Computed values

- Ag2NiCoF7 (Imma): r2SCAN+U site-projected magnetic moment of Ni -1.72 μB, site-projected magnetic moment of Co 3.09 μB